{"compound": "β-Ga2O3", "system": "Fe-Li pair (Fe_Ga–Li_Ga), charge 0, spin 5/2, on the Ga site with 4 O at a mean 1.84 Å and the Ga site with 6 O at a mean 2.00 Å, about C1 symmetry, nucleus: Ga with 6 O at 1.93 to 2.07 Å, 4.68 Å from the atom with the most spin", "method": "DD-PBE0 on HSE06 geometries", "quadrupole coupling eQVzz/h of ⁶⁹Ga [MHz]": 12.8, "net spin on the atom (in its Voronoi cell) [electrons]": -0.007}
{"compound": "GaN", "system": "Ca-Mn pair (Ca_Ga–Mn_Ga), charge +1, spin 1, about Cs symmetry, nucleus: Ga with 4 N at 1.88 to 2.08 Å, 3.31 Å from the atom with the most spin, mean of 2 alike", "method": "DD-PBE0 on HSE06 geometries", "quadrupole coupling eQVzz/h of ⁶⁹Ga [MHz]": 32.4, "net spin on the atom (in its Voronoi cell) [electrons]": 0.006}